Calculations on Sn replacing Sb in tetragonal Ga2YSb (#123) (1 of 8 replaced) with PET-MAD-S 1.6 (machine-learned potential) yield a substitution energy of 0.10 eV. Calculations on Ga replacing Sn in cubic SnPdScLi (#216) (1 of 8 replaced) with r2SCAN-L (remark: doubtful: the cell isn't fully relaxed) yield a substitution energy of 0.38 eV. Calculations on Mg replacing Zn (site 1 of 3) in tetragonal Zn11Ca (#141) (1 of 22 replaced) with PET-OMat-S (machine-learned potential) yield a substitution energy of -0.33 eV. With PBEsol, we obtain for Co replacing Rh in orthorhombic RhNbSi (#62) (1 of 8 replaced) a substitution energy of 0.50 eV. Calculations on Mg replacing Sc in rhombohedral Ru2BiScO6 (#146) (1 of 4 replaced) with BEEF-vdW (remark: doubtful: it includes the strain energy of another functional's geometry) yield a substitution energy of 2.25 eV. Calculations on Nb replacing Pb (6-fold site) in minium (Pb3O4) (1 of 12 replaced) with r2SCAN yield a substitution energy of -6.13 eV. Calculations on Ge replacing Si in hexagonal ZnSrSi (#194) (1 of 8 replaced) with r2SCAN+D3(BJ) yield a substitution energy of -0.34 eV. With PBEsol, we obtain for Cu substituting for Mo in MoIr3 (P63/mmc) (1 in 6) a substitution energy of 1.67 eV.